Simulation summary

compound & space group & system & theory & remark & result \\
\hline
Cd$_3$SeTe$_2$ & P3m1, #156 & - & PBE0@PBE & - & computed bandgap 1.61 eV \\
lonsdaleite (carbon) & P6$_3$/mmc, #194 & (0001)-oriented surface, 6.2 Å thick hydrogen-passivated film & PBEsol & - & electron affinity (EA) 0.90 eV \\
Sc2InAl2N5 & Cm & neutral In-on-Al antisite (6-fold site), 30-atom cell & PBE & - & average outward relaxation of the first-neighbor shell around the defect 0.153 Å; maximum host-atom displacement 0.376 Å \\
InGa$_3$Se$_4$ & P3m1, #156 & substitutional Zn on the In site (Zn$_{In}$), 1 in every 4 substituted & HSE06+D3(BJ) & doubtful & net spin magnetic moment per cell 0.500 Bohr magnetons; largest on-site spin moment 0.041 Bohr magnetons \\
SnSi2 & Imm2 & (010) surface, 12.4 Å film, hydrogen-capped & PBE & - & surface energy referenced to the bulk and molecular H$_2$ 0.293 J/m^2 \\
GeSiO$_4$(1 1 0) slab & C222$_1$, #20 & film thickness 15.2 Å & PBEsol & - & electron affinity (EA) 4.19 eV \\
RuSbS & P21/c & (001) surface, 8.6 Å film & PET-OMAD-S (machine-learned potential) & - & surface energy γ 1.12 J/m^2 \\
indium(III) antimonide & - & thin film exposing the (110) face, roughly 9 Å in thickness, outermost Sb sites occupied by Bi & PBEsol & - & electron affinity (EA) 3.75 eV \\
Ru$_3$NiPt$_2$Al$_6$(0 1 0) slab & Cmmm, #65 & film thickness 6.4 Å & r2SCAN & - & workfunction 4.83 eV \\
MoRu(11-20) slab & P-6m2, #187 & film thickness 5.5 Å & PBE & - & average nearest-neighbor distance ⟨d$_{NN}$⟩ 2.590 Å; slab thickness d between the centres of the outermost atoms 3.796 Å; minimum interatomic distance 2.582 Å \\
Ge4Si3C & R3m & neutral Ge vacancy (site 4 of 4), 32-atom cell, from the pure elements & LDA & doubtful: it includes the strain energy of another functional's geometry & ΔE$_f$ 1.92 eV \\
Sc2InGaN4 & I4/mmm & Co substituting for Ga, 1 in 4 & PBE & - & lattice parameter along the a axis 4.535 Å; c lattice constant 8.925 Å; average distance from the dopant site to its 6 nearest neighbors 2.124 Å; per-atom volume change ΔV/V$_0$ -0.316 % \\
CuInSeS & Cc & (010) surface, 11.9 Å film & PBEsol & - & surface energy γ 0.44 J/m^2 \\
In2GaAsSb2 & P3m1 & - & PET-OMat-S (machine-learned potential) & - & atomic volume 32.1 Å^3/atom \\
PbZnS$_2$(0 1 0) slab & Cm, #8 & film thickness 3.8 Å & RPBE & doubtful: the cells may differ in a second way, such as a distortion that only some of them made, so their differences needn't come from the stated change & electron affinity (EA) 2.77 eV \\
Ta$_2$W$_2$CN$_3$ & Fmm2, #42 & - & rSCAN & - & density of states within about 0.4 eV of the Fermi energy 0.219 states/eV per atom \\